According to AM05, Zr2N2Se [P63/mmc, no. 194] has a mean atomic volume of 15.0 Å^3/atom.